DFT results

Crystal  Symmetry  Case  measured  Theory  Remark  Result
spinel zinc gallium oxide  Fd$\bar{3}$m  -  -  AM05  -  calculated widest gap near the Fermi level 2.640 eV; calculated gap between filled and empty levels 2.640 eV
HgZn$_3$STe$_3$  P3m1  -  -  r²SCAN  -  lattice constant a 4.270 Å; lattice constant c 14.12 Å
IrCo$_2$Al$_4$ (0001) surface  R$\bar{3}$m  6.5 Å slab  -  PET-OMat-S (machine-learned potential)  -  surface energy 1.64 J/m²
Ni4Au3  I4/mmm  (001) surface, 12.1 Å film  -  r²SCAN  -  surface energy 0.92 J/m²
TiVMo$_2$N$_4$  P$\bar{6}$m2  -  -  PBEsol  -  elastic constant C33 846.0 GPa; elastic constant C44 268.5 GPa; Poisson's ratio (Hill average) 0.208; longitudinal speed of sound in a polycrystal 9.462 km/s; transverse speed of sound in a polycrystal 5.743 km/s; elastic Debye temperature 897.5 K
tungsten(IV) telluride  P$\bar{6}$m2  two-dimensional crystal, 2-layer stack  -  HSE06  -  calculated smallest direct gap 1.446 eV; hole mass (harmonic mean over directions) 0.358 m_e
LiLuSTe  P3m1  -  -  PET-OMAD-S+D3(BJ) (machine-learned potential)  -  lowest optical phonon at the zone centre (negative if imaginary) 77.90 cm⁻¹
Ti$_5$Pt$_5$Ge$_3$Si$_2$  Cm  -  -  r²SCAN  -  lattice constant a 7.242 Å; lattice constant b 4.181 Å; lattice constant c 17.26 Å
tetragonal zircon bismuth vanadium tetraoxide  -  Ni-for-Bi substitution (Ni$_{Bi}$), 1/8 substitution  -  HSE06  doubtful  calculated widest gap near the Fermi level 1.508 eV
Ca$_2$AgGaN (001) surface  P2$_1$/m  22.1 Å slab  -  r²SCAN  -  surface energy 0.60 J/m²
trirutile nickel tantalate (100) surface  -  7.1 Å slab  -  PBEsol  -  electron affinity 6.36 eV
Na$_2$CdSTe (11$\bar{2}$0) surface  P3m1  4.6 Å slab  -  HSE06  -  mean distance to the nearest neighbour 2.611 Å; distance between the film's outermost nuclei 3.333 Å; shortest distance between two atoms 2.444 Å
Zr2ZnAl  Amm2  -  -  MACE-MPA-0 (machine-learned potential)  -  bulk modulus 98 GPa
GeS2O8  C2/m  N substituting for O (site 2 of 3), 1 in 24  -  r2SCAN+D3(BJ)  -  net spin moment of the cell 1 μB; largest spin moment on one atom 0.523 μB
Nb3In  Pm-3n  Li substituting for In, 1 in 8  -  r²SCAN  -  lattice constant a 5.290 Å; mean distance from the doped site to its 12 nearest neighbours 2.913 Å; change in volume per atom -0.946 %
Sr$_3$YZn$_4$ (110) surface  P4/mmm  7.9 Å slab  -  r²SCAN  doubtful  density of states within about 0.2 eV of the Fermi level 0.971 states/eV per atom
wurtzite zinc monoselenide  P6$_3$mc  Cr-for-Zn substitution (CrZn), 1/18 substitution  undoped ZnSe (wurtzite, P63mc): band gap = 2.8 eV (0 K, direct)  HSE06  doubtful  calculated widest gap near the Fermi level 1.701 eV; calculated gap between filled and empty levels 1.701 eV
CaMg$_2$Cu$_4$  I4/mmm  -  -  LDA  -  density of states within about 0.2 eV of the Fermi level 0.340 states/eV per atom
Ti$_5$Zn$_4$Al  P4/mmm  -  -  r²SCAN  -  volume 15.5 Å³ per atom
Mg$_2$Cd$_4$ZnSe$_7$  R3m  neutral Se vacancy defect (VSe) (site 4 of 7), 42 atoms per supercell  -  r²SCAN  -  mean outward shift of the defect site's first shell of neighbours -0.360 Å; largest shift of a host atom 0.573 Å
Nb2Co3Ge  P63/mmc  (10-10) surface, 8.4 Å film  -  r²SCAN  -  surface energy 2.89 J/m²
PtNi3Ge2  P4mm  -  -  HSE06  -  bulk modulus 194 GPa
Y3InS  Cmcm  -  -  PET-OMat-S (machine-learned potential)  without LO-TO splitting  top optical phonon 325 cm⁻¹
MgCd$_2$HgS$_4$  Pm  neutral Hg self-interstitial (Hg$_{i}$), 32-atom supercell, referenced to the pure elements  -  PBEsol  -  defect formation energy 1.94 eV